Calculations on an O atom (bonded to 1 In, 1 Ga and 1 Zn; 3.37 Å from the defect) at interstitial H (charge -1; as a hydroxyl; nearest metals Zn at 2.5 Å, Zn at 2.6 Å, In at 2.8 Å, Ga at 2.9 Å and Zn at 3.1 Å) in InGaZnO4 (amorphous, low density, 5.24 g/cm³) with LAK on r²SCAN geometries (remark: such values missed their lab check; a learned potential made the glass; the structure isn't a minimum in HSE06; metals trap two of the electrons, and in HSE06 such forms are almost never as stable as charge +1) yield a ¹⁷O quadrupolar coupling constant C_Q of -4.94 MHz.
With LAK on r²SCAN geometries, we obtain for an O atom (bonded to 2 In and 2 Ga; 2.48 Å from the defect) at an O vacancy holding one H (charge +1; as H on metal; the missing O was bonded to 3 In and 1 Ga; nearest metals In at 2.1 Å, In at 2.3 Å, In at 2.3 Å, Ga at 2.4 Å and Ga at 3.7 Å) in a-InGaZnO (In:Ga:Zn = 3:2:1) (remark: such values missed their lab check; a learned potential made the glass; the sign means little, as η is near 1) a ¹⁷O quadrupolar coupling constant C_Q of 3.18 MHz.
Calculations on an O atom (of a hydroxyl; neighbours In at 2.19 Å (which has 5 O), In at 2.27 Å (6 O), In at 2.29 Å (6 O); H at 0.987 Å; 0.99 Å from the defect) at interstitial H (charge +1; as a hydroxyl; nearest metals In at 2.6 Å, In at 2.7 Å, In at 2.8 Å, Zn at 3.0 Å and In at 3.1 Å) in amorphous In-Zn oxide (In:Zn = 1:1) with DFT-r2SCAN (remark: such values missed their lab check; a learned potential made the glass) yield a ¹⁷O quadrupolar coupling constant C_Q of -5.19 MHz and an electric field gradient asymmetry parameter of 0.43.
Calculations on an O atom (bonded to 3 Ga and 1 Zn; to 2 Ga and 2 Zn without the defect; 3.82 Å from the defect) at an O vacancy (charge 0; the missing O was bonded to 2 Ga and 2 Zn; nearest metals Zn at 2.1 Å, Ga at 2.2 Å, Ga at 2.2 Å, Zn at 2.3 Å and Ga at 3.5 Å) in amorphous GaZnO_x (Ga/Zn = 2/1) with DFT-r2SCAN (remark: such values missed their lab check; a learned potential made the glass) yield a ¹⁷O quadrupolar coupling constant C_Q of -2.50 MHz and an electric field gradient asymmetry parameter of 0.64.
Calculations on an O atom (bonded to 3 Ga; 3.10 Å from the defect) at an O vacancy (charge +2; the missing O was bonded to 4 Ga; nearest metals Ga at 2.0 Å, Ga at 2.1 Å, Ga at 2.3 Å, Ga at 2.4 Å and Ga at 3.6 Å) in amorphous GaZnO_x (Ga/Zn = 5/1) with LAK on r²SCAN geometries (remark: such values missed their lab check; a learned potential made the glass) yield a ¹⁷O quadrupolar coupling constant C_Q of 4.74 MHz.
With LAK on r²SCAN geometries, we obtain for an O atom (bonded to 1 In and 2 Ga; 3.31 Å from the defect) at an O vacancy (charge 0; the missing O was bonded to 3 Ga; nearest metals Ga at 1.5 Å, Ga at 1.7 Å, Ga at 1.9 Å, Ga at 3.6 Å and Ga at 3.6 Å) in amorphous InGaO_x (In/Ga = 1/5) (remark: such values missed their lab check; a learned potential made the glass) a ¹⁷O quadrupolar coupling constant C_Q of 5.45 MHz.
Calculations on an O atom (bonded to 1 In, 1 Ga and 1 Zn; 2.47 Å from the defect) at interstitial H (charge -1; as H on metal; nearest metals Zn at 1.6 Å, In at 2.2 Å, Zn at 2.6 Å, Ga at 2.7 Å and Ga at 3.1 Å) in a-InGaZnO (In:Ga:Zn = 1:3:6) with DFT-r2SCAN (remark: such values missed their lab check; a learned potential made the glass; usually not the lowest form at this charge; includes a lasting rearrangement of the glass) yield a ¹⁷O quadrupolar coupling constant C_Q of 3.86 MHz and an electric field gradient asymmetry parameter of 0.28.
With LAK on r²SCAN geometries, we obtain for an O atom (bonded to 1 In and 3 Zn; 2.50 Å from the defect) at an O vacancy (charge 0; the missing O was bonded to 5 Zn; nearest metals Zn at 1.7 Å, Zn at 1.8 Å, Zn at 2.0 Å, Zn at 2.1 Å and Zn at 2.5 Å) in amorphous InZnO_x (In/Zn = 1/2) (remark: such values missed their lab check; a learned potential made the glass; it may ionize in a larger cell) a ¹⁷O quadrupolar coupling constant C_Q of 1.67 MHz.